r2SCAN predicts that an O atom (bonded to 1 In and 2 Ga; 2.80 Å from the defect) at an O vacancy (charge 0; the missing O was bonded to 1 In, 1 Ga and 1 Zn; nearest metals Ga at 1.8 Å, In at 2.1 Å, Zn at 2.4 Å, Ga at 2.8 Å and Ga at 3.2 Å) in InGaZnO4 (amorphous) (remark: such values missed their lab check; a learned potential made the glass; it may ionize in a larger cell) has a quadrupole coupling C_Q of ¹⁷O of 5.93 MHz and a field-gradient asymmetry η of 0.40.